Simulation summary

compound, space group, case, method, remark, result, expt.
In2SbAs, P-4m2, C on As's site, "the study of a defect (r2SCAN+rVV10, against HSE06's band edges)", -, "defect's formation energy in mid-gap, under the growth that favours it 2.83 eV", -
rhombohedral ScAlCO, "R-3m, #166", -, r2SCAN+rVV10, -, density 3.60 g/cm³; energy above competing phases 14 meV/atom; cohesive energy 6.57 eV/atom, -
tetragonal TaZn2Al(001) surface, "P4/mmm, #123", -, r2SCAN, -, surface energy 2.05 J/m², -
Sc4Sb3Se, Cmmm, "(010) surface, slab: large", RPBE, -, adsorption energy of O by RPBE -0.89 eV, -
Pt15MoSe16, Fmm2, -, r2SCAN, -, formation energy -0.33 eV per atom, -
2H-copper scandium oxide, "P63/mmc, #194", -, "the study of doping limits (r2SCAN, against HSE06's band edges)", -, n-type doping limit below the conduction-band bottom 1.77 eV; p-type doping limit above the valence-band top -0.49 eV, -
orthorhombic cobalt orthosilicate, "Imma, #74", -, r2SCAN+U, -, formation energy -2.05 eV per atom, "Co2SiO4 (Pnma): formation enthalpy -353 kcal/mol (single crystal, 298 K)"
orthorhombic silicon phosphide, -, -, "the study of doping limits (r2SCAN+rVV10, against HSE06's band edges)", -, n-type doping limit below the conduction-band bottom -0.49 eV; p-type doping limit above the valence-band top -0.30 eV, -
Hg8Cd3RuTe12, P1, -, r2SCAN+rVV10, -, bulk modulus 43 GPa, -
Ag2ZnSnTeS3, Cm, (20-1) surface, r2SCAN+rVV10, may be polar, surface energy 0.54 J/m², -
rhombohedral Sn3Se4(0001) surface, "R-3m, #166", -, the study of adsorption in HSE06 (starting from r2SCAN's structures), -, adsorption energy of CO by HSE06 0.00 eV, -
rhombohedral TlAsO3, "R-3, #148", -, rev-vdW-DF2, -, formation energy -1.21 eV per atom, -